DFT results

With hybrid DFT (HSE06), we obtain for a defect pair of interstitial N and a Mn atom occupying a Ga lattice site in hexagonal GaN (charge +1, spin 2, about Cs symmetry, nucleus: Ga with 4 N at 1.94 to 1.97 Å, 3.16 Å from the atom with the most spin, mean of 2 alike) (remark: a state with opposed spins is lower; not HSE06's ground state; the sign means little, as η is near 1) a nuclear quadrupole coupling constant (NQCC) of gallium-69 of 7.24 MHz and an electric field gradient asymmetry parameter of 0.99.